According to HSE, a Zn3PdPt2Zr3(10-10) slab [P-62m, hexagonal] (slab thickness = 6.2 Å) has a calculated band gap Eg of 0.00 eV. At the GGA-PBEsol level, a Ga6PdPtBa2(11-20) slab [R-3m, rhombohedral] (slab thickness = 9.8 Å) (remark: doubtful: the cell's symmetry or starting geometry may have kept it from a lower structure) shows a surface energy σ of 0.87 J/m². At the GGA-PBEsol level, Ruddlesden-Popper Al2Sm2SrO7 shows an E_form of -3.16 eV atom⁻¹. At the PET-MAD-S 1.6 (machine-learned potential) level, a Hf4C3N(110) slab [P4/mmm, tetragonal] (slab thickness = 6.9 Å) shows a surface energy σ of 1.82 J/m². According to SOGGA, a Ru3Ti5(110) slab [P4/mmm, tetragonal] (slab thickness = 6.5 Å) (remark: doubtful: it includes the strain energy of another functional's geometry) has a surface energy σ of 2.61 J/m². At the HSE03 level, V7W2Mo2 [C2/m] shows a calculated band gap Eg of 0.00 eV. According to HSE, a BeSrSbH(11-20) slab [P3m1, trigonal] (slab thickness = 8.4 Å) has a calculated band gap Eg of 1.83 eV. At the GGA-PBEsol level, Rb substituting for K in K3B6O10Br [R3m] (1 in 6) shows a substitution energy E_sub of 0.10 eV. According to vdW-DF2, a film with its surfaces parallel to the (101) planes of Ag4PdMg5 (t_film ≈ 13 Å, surface ∥ parent {510}_cubic) has a work function Φ of 4.02 eV. At the r²SCAN level, the point defect Vac(Br)^{×} (site 4 of 6) in YLi2CsBr6 [P1, triclinic] (30-site supercell) shows a net spin magnetization integrated over the cell of 1 μB and a largest atomic spin magnetic moment of 0.294 μB. At the GGA-PBEsol level, an Al8Ti(110) slab [I4/mmm, tetragonal] (slab thickness = 12.2 Å) shows a surface energy σ of 1.10 J/m². At the PBEsol+DMFT level, the point defect Mo(Hf) in ordered Hf0.5Zr1.5N [Cmmm, orthorhombic] (1 out of 4) shows a maximum PM-phase persistent d-shell moment of 0.121 μB and a max. instantaneous d moment of 1.800 μB. According to r²SCAN+rVV10, the point defect Ge(Al) in L12 titanium trialuminide [Pm-3m, cubic] (1 out of 24) (remark: doubtful: it includes the strain energy of another functional's geometry) has a substitution energy E_sub of 0.60 eV. At the GGA-PBEsol level, Si substituting for C in LaRu2Zn2C [P4/mmm] (1 in 4) shows a substitution energy E_sub of -0.23 eV. At the GGA-PBEsol level, a GaBaLiP2(100) slab [C2/m, monoclinic] (slab thickness = 21.6 Å) shows a CBM depth below vacuum of 2.90 eV. At the GGA-PBEsol level, a neutral Al-on-Mg antisite in a sheet of Mg2Al2S2Se3 (36-atom cell) shows a work function Φ of 3.25 eV. At the r²SCAN level, an In5Y4Sr(110) slab [P4/mmm, tetragonal] (slab thickness = 5.3 Å) shows a surface energy σ of 0.85 J/m². According to rMS-RPBEl, Au7Cu2 [P-31m, trigonal] has a density of states N(E) averaged over approximately EF ± 0.4 eV of 0.266 states/eV per atom. At the HISS level, a Ru2Sc3Mg(110) slab [P4/mmm, tetragonal] (slab thickness = 9.1 Å) (remark: doubtful) shows a density of states N(E) averaged over approximately EF ± 0.2 eV of 0.499 states/eV per atom. At the rVV10 level, a neutral Ga-on-B antisite in Ga4BAs5 [I-4] (40-atom cell) shows a calculated width of the largest electronic gap close to EF of 0.813 eV and a calculated energy separation between the highest filled and lowest empty states of 0.813 eV. According to r²SCAN, the point defect H(i)^{×} in NiAs-type aluminium phosphide [P6_3/mmc, hexagonal] (48-site supercell) has a max. displacement of host atoms of 0.208 Å. At the HISS level, the point defect Pt(Al) in CsCl-type AlIr (1 out of 16) shows a density of states N(E) averaged over approximately EF ± 0.4 eV of 0.141 states/eV per atom. At the r²SCAN level, the point defect W(Sc) (site 1 of 3) in Sc7P3 [P6_3mc, hexagonal] (1 out of 28) shows a density of states N(E) averaged over approximately EF ± 0.4 eV of 0.793 states/eV per atom. At the HSEsol level, a Mg6SSe5(010) slab [C2/m, monoclinic] (slab thickness = 5.7 Å) shows a calculated band gap Eg of 0.97 eV. At the r²SCAN level, a PdRb2H4(100) slab [I4/mmm, tetragonal] (slab thickness = 9.0 Å) shows an E_vac − E_VBM of 4.73 eV. According to SevenNet-0 (machine-learned potential), Ba2AuO2Cl [R-3m] has a volume of 26.9 Å^3/atom. At the r²SCAN level, a neutral Sr vacancy in SrPd2Ga [P63/mmc] (32-atom cell) shows a density of states N(E) averaged over approximately EF ± 0.4 eV of 0.418 states/eV per atom. At the HSE level, the (101) surface of CaCl2 [P42/mnm] (6.9 Å film) shows a CBM depth below vacuum of 1.99 eV. According to r²SCAN+rVV10+SOC, ordered LaIn0.5Ga0.5 [P4/mmm, tetragonal] has an E_form of -0.64 eV atom⁻¹. According to WC, Ir2Si [Fm-3m, cubic] (remark: doubtful: it includes the strain energy of another functional's geometry) has an E_form of -0.46 eV atom⁻¹. At the r²SCAN level, the (10-10) surface of Sc4RhAu2Ag [R-3m] (6.8 Å film) shows a density of states N(E) averaged over approximately EF ± 0.2 eV of 0.776 states/eV per atom. According to EAM (force field), Pd2Co5Fe3 [P3m1, trigonal] has an elastic modulus C44 of 45.59 GPa and a Poisson's ratio from the Hill-averaged bulk and shear moduli of 0.360.